When Ca₃Cu₄WO₈ [R3̄m, No. 166] is calculated with HSE06, the energy of formation is -1.9 eV per atom.